crystal; symmetry; functional; worst-axis ρ0λ [×10⁻¹⁶ Ω m²]
monoclinic As4 Hf2 Ni3 Pd1 Ti1; No. 6; DFT (r2SCAN); 165
triclinic Ag5 In4; No. 2; DFT (r2SCAN); 13.9
tetragonal P2 Pd5 Sr2; No. 123; DFT (r2SCAN); 24.4
tetragonal S1 V2; No. 129; r²SCAN+rVV10; 66.3
monoclinic Ag2 Au2 Cu3; No. 12; DFT (r2SCAN); 10.3
VNi2Pt; I-4m2; DFT (r2SCAN); 13.6
tetragonal Au2 Rh1 Sc1; No. 123; DFT (r2SCAN); 49.8
monoclinic C3 Cr4 Ge3 Mo2; No. 15; DFT (r2SCAN); 27.9